Calculated properties

Si2H6 on H-precovered Ru(0001) at one monolayer, H in fcc hollows, coverage 0.99 per nm², intact / r²SCAN+rVV10 (remark: some Bader basins are ill defined) / net charge of the adsorbed species by Bader partitioning: -0.01 e
H2O adsorbed on O-precovered Mo(110) with 10.7 O atoms per nm², 1.12 nm² cell / rev-vdW-DF2 (remark: the layer rearranges into a lower form than its reference) / net charge of the adsorbed species by Bader analysis: 0.07 e / adsorption-induced work function change: -0.79 eV / largest harmonic frequency of the adsorbed species: 3611 cm-1
MeOH adsorbed on amorphous SiO2 with 4.1 OH per nm², coverage 0.69 per nm², intact / r²SCAN+rVV10 (remark: one small patch, and a learned potential made the glass; the surface is metastable, as it has a lower form) / net charge of the adsorbed species by Bader partitioning: 0.03 e / change in vacuum level on adsorption: -0.06 eV
Rh(CH2CHCH)(CO)2 adsorbed on O-precovered Rh(111) with 9.9 O atoms per nm², 1.01 nm² cell / rev-vdW-DF2 (remark: the layer rearranges into a higher form than its reference, and a lower one may exist; the search may have missed a lower arrangement of the layer) / net charge of the adsorbed species by Bader analysis: 0.18 e / adsorption-induced work function change: -1.10 eV / largest harmonic frequency of the adsorbed species: 3119 cm-1